polar Pca2₁ phase of ZrO2 with 12.5 cat.% Dy and compensating vacancies on 3.12% of O sites, σ = 0, Zr28Dy4O62 SQS (one configuration), monodomain, direction 1 = longest axis, direction 3 = +P defined from the fluorite structure / LDA (remark: not checked against measurements; a more distorted form of the stress-free polar phase is lower) / piezoelectric strain constant d33 -3.6 pm/V / piezoelectric strain constant d31 7.2 pm/V / piezoelectric strain constant d32 -4.6 pm/V / piezoelectric strain constant d15 2.4 pm/V / piezoelectric strain constant d24 14.0 pm/V / substrate-clamped piezoelectric response d33,f along c -2.80 pm/V